Calculated properties

At the r2SCAN+D3(BJ) level, AlB6N7 [Fmm2] (at 2 GPa) shows a lattice parameter a of 6.200 Å, a b of 18.24 Å, a c lattice constant of 4.435 Å, a mass per unit volume of 2.515 g/cc, a nearest-neighbor distance averaged over all atoms of 1.459 Å and a shortest Al–neighbor distance in the first coordination shell of 1.731 Å. According to r2SCAN meta-GGA, PbPd2O3 [Cmmm] (at 8 GPa) has a lattice parameter a of 4.066 Å, a b of 12.22 Å, a c lattice constant of 3.254 Å, a mass per unit volume of 9.615 g/cc, a nearest-neighbor distance averaged over all atoms of 2.115 Å and a shortest Pb–neighbor distance in the first coordination shell of 2.604 Å.